Simulation summary

[HSE06 on r²SCAN geometries] amorphous InGaZnO4 of low density (5.24 g/cm³), Ga atom (bonded to 4 O; 3.37 Å from the defect) at an O vacancy (charge 0; the missing O was bonded to 2 In and 2 Zn; nearest metals In at 1.7 Å, Zn at 1.9 Å, In at 2.1 Å, Zn at 2.1 Å and Ga at 3.4 Å) (remark: such values missed their lab check; a learned potential made the glass): quadrupole coupling C_Q of ⁷¹Ga = 24.2 MHz